Computed values

According to PBEsol, layered hexagonal aluminum nitride (remark: doubtful) has a static k value of 21.0. In experiments on AlN (wurtzite, P63mc), the static permittivity is 8.5 (approximate).